{"compound": "W (110), bare", "system": "reaction Ru(EtCp)(NC4H4) → C11H12NRu* + H* (by C-H scission; Ru(EtCp)(NC4H4) = (ethylcyclopentadienyl)(pyrrolyl)ruthenium), 1.13 nm² supercell, gas pressure 10 Pa", "method": "transition-state theory on rev-vdW-DF2//r²SCAN+rVV10", "remark": "this method missed its lab check on sticking probabilities; with estimated vibrations", "log10(k_rev/s⁻¹) at 250 °C": 6.1, "log10 of the probability of reaction per gas-surface collision at 250 °C": 0.0}
{"compound": "methylated amorphous SiO2 (a model of SiOCH), with 2.8 Si-CH3 and 1.4 OH per nm²", "system": "reaction O-H* + IMe → O* and (IMe·H)* (IMe = 1,3-dimethylimidazol-2-ylidene), 1.45 nm² cell, gas at 10 Pa", "method": "transition-state theory on HSE06-D3(BJ)//r²SCAN+rVV10", "remark": "r2SCAN+rVV10 missed its lab check on sticking probabilities; one patch of a glass that a learned potential made; the slab may have a lower form", "log10(k_rev/s⁻¹) at 250 °C": 12.9, "log10 of the forward turnover frequency in s⁻¹ at 250 °C, neglecting the reverse reaction": 4.4}
{"compound": "non-crystalline Al2O3 with 7.2 surface OH groups per square nanometer", "system": "reaction OH* + phenol → OPh* + H2O, 1.11 nm² supercell, gas pressure 10 Pa", "method": "transition-state theory on r²SCAN+rVV10", "remark": "this method missed its lab check on sticking probabilities; one patch of a glass that a learned potential made; the slab has a lower form", "log10(k_rev/s⁻¹) at 250 °C": 11.1, "log10 of the probability of reaction per gas-surface collision at 250 °C": -1.0}
{"compound": "amorphous Si3N4 with 4.3 NH2 and 4.3 NH per nm²", "system": "reaction WF6 → WF5* + F* (opening one of the surface's Si-N bonds), 1.16 nm² cell, gas at 10 Pa", "method": "transition-state theory on r²SCAN+rVV10", "remark": "this method missed its lab check on sticking probabilities; a higher saddle may lie on the way; an unconfirmed saddle; its edge-sharing tetrahedra may be unusually reactive; one patch of a glass that a learned potential made; the slab has a lower form; with estimated vibrations", "log10(k_rev/s⁻¹) at 250 °C": 2.5}
{"compound": "clean (100) surface of TiN", "system": "reaction InCp → In* + C5H5* (InCp = (cyclopentadienyl)indium), 1.16 nm² supercell, gas pressure 10 Pa", "method": "transition-state theory on rev-vdW-DF2//r²SCAN+rVV10", "remark": "this method missed its lab check on sticking probabilities; a lower path may exist", "log10(k_rev/s⁻¹) at 250 °C": 5.1}
{"compound": "bare Mo(110)", "system": "reaction WF6 → WF5* + F*, 1.12 nm² cell, gas at 10 Pa", "method": "transition-state theory on optB88-vdW//r²SCAN+rVV10", "remark": "r2SCAN+rVV10 missed its lab check on sticking probabilities; a higher saddle may lie on the way; a lower path may exist", "log10(k_rev/s⁻¹) at 250 °C": 4.4}
{"compound": "Cu (111), bare", "system": "reaction HfCp(NMe2)3 → C11H22HfN3* + H* (by C-H scission; HfCp(NMe2)3 = (cyclopentadienyl)tris(dimethylamido)hafnium) at a full inhibitor layer of pyridine (bound by pyridine → C5H4N* + ½ H2; 4.7 per nm²), 1.48 nm² supercell, gas pressure 10 Pa", "method": "transition-state theory on rev-vdW-DF2//r²SCAN+rVV10", "remark": "not checked against measurements; a product has no bond to the surface, and might desorb; the inhibitors move aside, over an unknown barrier; with estimated vibrations", "log10(k_rev/s⁻¹) at 250 °C": 0.2}
{"compound": "Ru (0001), bare", "system": "reaction Ru(EtCp)2 → C14H17Ru* + H* (by C-H scission; Ru(EtCp)2 = bis(ethylcyclopentadienyl)ruthenium) at a full inhibitor layer of chlorotrimethylsilane (bound by SiMe3Cl → SiC3H8Cl* + ½ H2; 1.9 per nm²), 1.57 nm² supercell, gas pressure 10 Pa", "method": "transition-state theory on optB88-vdW//r²SCAN+rVV10", "remark": "not checked against measurements; an unconfirmed saddle; other bonds change too; the inhibitors move aside, over an unknown barrier; with estimated vibrations", "log10(k_rev/s⁻¹) at 250 °C": 12.3, "log10 of the probability of reaction per gas-surface collision at 250 °C": 0.0}
{"compound": "Cu2O(100) with a bridging OH density of 5.6 nm⁻², as a model of the native oxide on Cu", "system": "reaction O-H* + RuO4 → O-RuO3(OH)*, 1.43 nm² supercell, gas pressure 10 Pa", "method": "transition-state theory on r²SCAN+rVV10", "remark": "this method missed its lab check on sticking probabilities; a lower path may exist; a structure isn't fully relaxed; the path was followed in a higher electronic state", "log10(k_rev/s⁻¹) at 250 °C": 7.1}
{"compound": "non-crystalline HfO2 with 6.7 surface OH groups per square nanometer", "system": "reaction O-H* + RuO4 → O-RuO3(OH)*, 1.19 nm² supercell, gas pressure 10 Pa", "method": "transition-state theory on rev-vdW-DF2//r²SCAN+rVV10", "remark": "this method missed its lab check on sticking probabilities; one patch of a glass that a learned potential made", "log10(k_rev/s⁻¹) at 250 °C": 9.9}
{"compound": "Pt (111), bare", "system": "reaction [C2H3O2]* + HfCl4 → Cl* + [C2H3O2]HfCl3* at a full inhibitor layer of acetic acid (bound by AcOH → C2H3O2* + ½ H2; 7.2 per nm²), 1.67 nm² supercell, gas pressure 10 Pa", "method": "transition-state theory on r²SCAN+rVV10", "remark": "not checked against measurements; an inhibitor lifts off the surface, over an unknown barrier; an unconfirmed saddle; includes a rearrangement of the surface; with estimated vibrations", "log10(k_rev/s⁻¹) at 250 °C": 2.7, "log10 of the forward turnover frequency in s⁻¹ at 250 °C, neglecting the reverse reaction": 4.0}
{"compound": "non-crystalline InGaZnO4 with 6.9 surface OH groups per square nanometer", "system": "reaction [C4H9S]* + HfCl4 → Cl* + [C4H9S]HfCl3 at a full inhibitor layer of butanethiol (bound by BuSH + OH* → C4H9S* + H2O; 5.2 per nm²), 1.16 nm² supercell, gas pressure 10 Pa", "method": "transition-state theory on rev-vdW-DF2//r²SCAN+rVV10", "remark": "not checked against measurements; from a constrained structure, not a true saddle; in the adsorbed product the ligand only bridges to the surface; one patch of a glass that a learned potential made; the slab has a lower form; with estimated vibrations", "log10(k_rev/s⁻¹) at 250 °C": 5.2}